Simulation summary

## zinc scandium indium oxide ZnScInO$_{4}$ (space group Imma)
r2SCAN+SOC results
energy separation of the spin-split valence bands: 0.00 meV
valence-band spin-splitting coefficient α: 0.00 eV Å
CB spin splitting: 0.00 meV
spin-splitting strength α in the conduction band: 0.00 eV Å

## potassium silver magnesium bromide K$_{2}$Ag$_{2}$MgBr$_{6}$ (space group C2/m)
r2SCAN+SOC results
energy separation of the spin-split valence bands: 0.00 meV
valence-band spin-splitting coefficient α: 0.00 eV Å
CB spin splitting: 0.00 meV
spin-splitting strength α in the conduction band: 0.00 eV Å

## RbS$_{2}$AtO$_{8}$ (space group C2/m)
r2SCAN+SOC results
energy separation of the spin-split valence bands: 0.00 meV
valence-band spin-splitting coefficient α: 0.00 eV Å
CB spin splitting: 0.00 meV
spin-splitting strength α in the conduction band: 0.00 eV Å

## K4Zn2GeSi (space group Amm2)
r2SCAN+SOC results
energy separation of the spin-split valence bands: 0.00 meV
valence-band spin-splitting coefficient α: 0.05 eV Å
CB spin splitting: 0.00 meV

## Zr3TiS8 (space group R-3m)
r2SCAN+SOC results
energy separation of the spin-split valence bands: 0.00 meV
valence-band spin-splitting coefficient α: 0.00 eV Å
CB spin splitting: 0.00 meV
spin-splitting strength α in the conduction band: 0.00 eV Å

## Ba$_{3}$Se$_{2}$Br$_{2}$ (space group C2/m)
r2SCAN+SOC results
energy separation of the spin-split valence bands: 0.00 meV
valence-band spin-splitting coefficient α: 0.00 eV Å
CB spin splitting: 0.00 meV
spin-splitting strength α in the conduction band: 0.00 eV Å

## ordered Rb$_{0.5}$Li$_{3.5}$SiO$_{4}$ (space group C2/m)
r2SCAN+SOC results
energy separation of the spin-split valence bands: 0.00 meV
valence-band spin-splitting coefficient α: 0.00 eV Å
CB spin splitting: 0.00 meV
spin-splitting strength α in the conduction band: 0.00 eV Å

## LiAcNH (space group P4/nmm)
r2SCAN+SOC results
energy separation of the spin-split valence bands: 0.00 meV
valence-band spin-splitting coefficient α: 0.00 eV Å
CB spin splitting: 0.00 meV
spin-splitting strength α in the conduction band: 0.00 eV Å

## calcite LuBO3 (space group R-3c)
r2SCAN+SOC results
energy separation of the spin-split valence bands: 0.00 meV
valence-band spin-splitting coefficient α: 0.00 eV Å
CB spin splitting: 0.00 meV
spin-splitting strength α in the conduction band: 0.00 eV Å

## K5SiO4(OH) (space group C2/m)
r2SCAN+SOC results
energy separation of the spin-split valence bands: 0.00 meV
valence-band spin-splitting coefficient α: 0.00 eV Å
CB spin splitting: 0.00 meV
spin-splitting strength α in the conduction band: 0.00 eV Å

## Al2Te2IBr (space group Cm)
r2SCAN+SOC results
energy separation of the spin-split valence bands: 14 meV
valence-band spin-splitting coefficient α: 0.33 eV Å
CB spin splitting: 0.00 meV

## MgGeBr$_{4}$ (space group C2/m)
r2SCAN+SOC results
energy separation of the spin-split valence bands: 0.00 meV
valence-band spin-splitting coefficient α: 0.00 eV Å
CB spin splitting: 0.00 meV
spin-splitting strength α in the conduction band: 0.00 eV Å